We ran DFT-PBEsol on Mg incorporated on the Si sublattice (MgSi) in 4H-SiC (4H structure, k site of the Si sublattice, defect charge -2) and found that its distance between Mg and its 3 nearest C neighbours is 2.06 angstrom, its Mg–C bond-stretching force constant (3 nearest C neighbours) is 7.6 eV/Å², its interatomic distance r(Mg–C) to the 4th closest C atom is 2.09 angstrom and its Mg–C stretching force constant for the 4th nearest C atom is 6.7 eV/Å².